PBEsol on HSE06 geometries gives a Sr_{Hf}-Ta_{Hf} pair in ferroelectric orthorhombic hafnium oxide (charge 0, spin 1/2, about C1 symmetry, nucleus: Hf with 7 O at 2.03 to 2.27 Å, 4.0 Å from the atom with the most spin) (remark: this charge is never the stable one; the electron may be partly the host's own; the isotropic part lacks core polarization) an isotropic hyperfine coupling constant of ¹⁷⁷Hf of 10.5 MHz and a ¹⁷⁷Hf anisotropic hyperfine parameter b (A∥ = a + 2b) of 5.29 MHz.
HSE06 gives a Ca_{Ga}-S_{N} pair in hexagonal gallium nitride (charge +1, spin 1/2, about Cs symmetry, nucleus: Ca with 4 N at 2.18 to 2.53 Å and 1 S at 2.53 Å, part of the defect, 2.22 Å from the atom with the most spin) (remark: the isotropic part lacks core polarization) an isotropic ⁴³Ca hyperfine coupling a of -12.1 MHz and an anisotropic ⁴³Ca hyperfine constant b (A∥ = a + 2b) of -7.85 MHz.
RPBE gives Zr diffusion along the (11-22)[1-100] symmetric tilt grain boundary in hcp Ru (remark: the same calculation in r2SCAN missed its lab check) a relative stability of substitutional Zr (energy above the lowest-energy Zr state there) of 0.00 eV and an energy of the Zr_Ru–V_Ru pair relative to the most stable Zr state there of 1.33 eV.
HSE06 (partly with r2SCAN force constants) + T-matrix and Boltzmann transport predicts that W on C's site in C [Fd-3m] (charge +2, W relaxed off the site, no free-carrier scattering, 1e20 defects/cm³) (remark: the same calculation in r2SCAN missed its lab check on dopants that give free carriers; from a small supercell, whose images affect the defect strongly) has a loss of lattice thermal conductivity (LTC) at room temperature of 87 % and an added lattice thermal resistivity Δ(1/κL) at room temperature of 2.5 m K/kW.